Simulation summary

Calculations on a neutral Rh-on-W antisite (Rh_W) in Rh7W in Fm-3m (32-atom supercell) with r2SCAN meta-GGA yield an average outward movement of the atoms coordinating the defect site of 0.023 Å and a largest host-atom relaxation distance of 0.023 Å.
With r2SCAN meta-GGA, we obtain for a neutral vacancy on the In sublattice (V_In) in InNbHf in I4mm (27-atom supercell) an average outward movement of the atoms coordinating the defect site of -0.053 Å and a largest host-atom relaxation distance of 0.338 Å.
With r2SCAN+D3(BJ), we obtain for a neutral vacancy on the S sublattice (V_S) (site 1 of 5) in Pt4TiS10 in P-3m1 (45-atom supercell) an average outward movement of the atoms coordinating the defect site of 0.345 Å and a largest host-atom relaxation distance of 0.371 Å.
Calculations on a neutral vacancy on the Rh sublattice (V_Rh) (site 3 of 4) in ZnRh9Ti2 in P4/mmm (48-atom supercell) with r2SCAN meta-GGA yield an average outward movement of the atoms coordinating the defect site of -0.035 Å and a largest host-atom relaxation distance of 0.043 Å.
With r2SCAN meta-GGA, we obtain for a neutral vacancy on the Ti sublattice (V_Ti) (site 3 of 4) in Al2WTi4C3 in R3m (40-atom supercell) an average outward movement of the atoms coordinating the defect site of 0.080 Å and a largest host-atom relaxation distance of 0.080 Å.
Calculations on a neutral vacancy on the Si sublattice (V_Si) (site 5 of 9) in ordered Sn0.25Si0.75 in P3m1 (48-atom supercell) with r2SCAN meta-GGA yield an average outward movement of the atoms coordinating the defect site of -0.585 Å and a largest host-atom relaxation distance of 2.165 Å.
With r2SCAN meta-GGA, we obtain for a neutral vacancy on the Se sublattice (V_Se) in ordered CdS0.25Se0.25Te0.5 in P-4m2 (32-atom supercell) an average outward movement of the atoms coordinating the defect site of -0.001 Å and a largest host-atom relaxation distance of 0.811 Å.
Calculations on a neutral Ni-on-Co antisite (Ni_Co) in Ni4PtCo2Fe in P4mm (32-atom supercell) with r2SCAN meta-GGA yield an average outward movement of the atoms coordinating the defect site of 0.001 Å and a largest host-atom relaxation distance of 0.021 Å.
With r2SCAN meta-GGA, we obtain for a neutral vacancy on the N sublattice (V_N) (2-fold site) in Al2In4N3P3 in Cm (36-atom supercell) an average outward movement of the atoms coordinating the defect site of 0.266 Å and a largest host-atom relaxation distance of 0.645 Å.
With r2SCAN meta-GGA, we obtain for a neutral vacancy on the Cu sublattice (V_Cu) in RhCuF6 in P-31c (48-atom supercell) an average outward movement of the atoms coordinating the defect site of 0.057 Å and a largest host-atom relaxation distance of 0.092 Å.
With r2SCAN meta-GGA, we obtain for a neutral vacancy on the Pt sublattice (V_Pt) in Pt2Mo5Nb in P-4m2 (32-atom supercell) an average outward movement of the atoms coordinating the defect site of -0.076 Å and a largest host-atom relaxation distance of 0.124 Å.
Calculations on a neutral vacancy on the Cu sublattice (V_Cu) in Al3CuNiRu in P3m1 (36-atom supercell) with r2SCAN meta-GGA yield an average outward movement of the atoms coordinating the defect site of -0.044 Å and a largest host-atom relaxation distance of 0.180 Å.